Calculated properties

crystal, space group, system, functional, remark, result
Ge5 Sn3, P-43m, -, PET-OMat-S (machine-learned potential), without LO-TO splitting, top optical phonon 236 cm-1
vacancy-ordered double perovskite Rb2SnBr6, -, +1.5% biaxial strain in the (001) plane, DFT-r2SCAN, -, density 4.052 g/cm³; mean distance to the nearest neighbour 2.885 Å; shortest distance from Br to its first shell of neighbours 2.615 Å; longest distance from Br to its first shell of neighbours 2.629 Å; strain normal to the (001) plane -1.574 %
In4P3Sb, I-42m, -, DFT-r2SCAN, without LO-TO splitting, top optical phonon 321 cm-1
Pd1 Pt1 Sn1, C2/m, -, DFT-PBEsol, -, lowest optical phonon at the zone centre (negative if imaginary) 49.80 cm⁻¹
Cd1 Se2 Sn1, P4/mmm, on the lattice of CdPbSe2, MS2, -, density of states within about 0.2 eV of the Fermi level 0.179 states/eV per atom; mean Fermi velocity 7.218 10⁵ m/s
Ge1 K2 Mg3 P4, C222, -, DFT-PBEsol, -, bulk modulus 26 GPa
Cd3 Mg2 Se5, I-4m2, +0.5% biaxial strain in the (001) plane, DFT-r2SCAN, -, calculated band gap 1.80 eV
Au2 Cs3 Rb1 Sb2, Pm, -, DFT-r2SCAN, without LO-TO splitting, top optical phonon 172 cm-1
MgBe4S2Se3, Imm2, -, PET-MAD-S 1.6 (machine-learned potential), -, bulk modulus 75 GPa
Cl6 Li2 Ti1, R-3, -, HSE06+D3, -, calculated band gap 3.59 eV
Cr1 Hf2 Mn3, R-3m, +1.5% uniaxial strain along [1-100], MACE-MPA-0 (machine-learned potential), -, "energy relative to the unstrained cell 1.884 meV/atom; uniaxial stress, positive in tension 2.833 GPa"
Cd4S2SeTe, Cm, -, DFT-PBEsol, -, energy of formation -0.53 eV/atom
Nb2WCN2, Amm2, +4.5% shear strain between [010] and [001], DFT-HSE06, -, calculated band gap 0.00 eV
MgZrNi2, Fm-3m, -, EAM (force field), -, volume 16.0 Å³/atom
Ge4 Hf1 Ni2 Ti1, P4mm, at 10 GPa, PET-OMat-S (machine-learned potential), -, volume 14.3 Å³/atom
C1 Nb1 V1, I-42d, -, DFT-r2SCAN, -, density of states within about 0.4 eV of the Fermi level 0.641 states/eV per atom
Ag2 Br1 Cl1, Cmmm, -, DFT (LDA), doubtful: it includes the strain energy of another functional's geometry, energy of mixing from AgCl and AgBr in the P42/mnm structure 0.215 meV/atom
F4 Ir4 S1 Se3, R3m, -, vdW-DF3-opt1, -, hole mass (harmonic mean over directions) 0.770 m_e; energy of mixing from IrSF and IrSeF in the R3m structure -0.171 meV/atom
α-PbO2, Pbcn, +3.6% shear strain between [001] and [100], DFT-r2SCAN, -, mean distance to the nearest neighbour 2.137 Å; shortest distance from O to its first shell of neighbours 2.126 Å; longest distance from O to its first shell of neighbours 2.256 Å
Al6 Ga3 Hf2 Zr1, Fmmm, at 2 GPa, WC, -, density of states within about 0.4 eV of the Fermi level 0.312 states/eV per atom
As1 Bi1 Ge2 Te5, Cm, -, DFT-PBEsol, -, volume 29.4 Å³/atom
Au1 O2 Rh1, P63/mmc, -, MACE-MPA-0 (machine-learned potential), without LO-TO splitting, top optical phonon 522 cm-1
Ti2SnC, R3m, -, DFT-HSE06, -, energy of formation -0.81 eV/atom
Nb4S5Se3, P3m1, -, r2SCAN+D3(BJ), -, energy of formation -1.16 eV/atom
La2 O9 Si1 Ti2, C2/m, -, MACE-MPA-0 (machine-learned potential), -, energy of formation -3.40 eV/atom
WRh3, P63/mmc, -, DFT-PBEsol, -, resistivity from phonons at 300 K (in the basal plane) 20.48 μΩ cm; resistivity from phonons at 300 K (along c) 16.96 μΩ cm; electron-phonon coupling constant λ 0.372; electrons' mean free path at 300 K 6.992 nm
S3 Se2 Zn5, C2, -, DFT-r2SCAN, -, energy of formation -0.93 eV/atom
K2LiF3, C2/c, -, DFT-r2SCAN, -, energy of formation -2.89 eV/atom
B3 In1 N4, P-43m, -, PET-OMat-S (machine-learned potential), -, shear modulus (Hill average) 120.7 GPa; Young's modulus (Hill average) 312.6 GPa; highest zone-centre vibration of the computed cell 955.2 cm⁻¹; energy of mixing from BN and InN in the F-43m structure 726.4 meV/atom; Poisson's ratio (Hill average) 0.295; Vickers hardness (empirical estimate) 18.22 GPa
Ag3 In1 Sr2, Cm, at 1 GPa, DFT-PBEsol, -, density of states within about 0.2 eV of the Fermi level 0.589 states/eV per atom
O3 S1 Zn4, I-42m, at 12 GPa, DFT-r2SCAN, -, lattice constant a 4.680 Å; lattice constant c 9.042 Å; density 5.728 g/cm³; mean distance to the nearest neighbour 1.970 Å
As8 Mg1 Si4 Zn3, P1, -, DFT (LDA), -, mean electron mass 0.09 m_e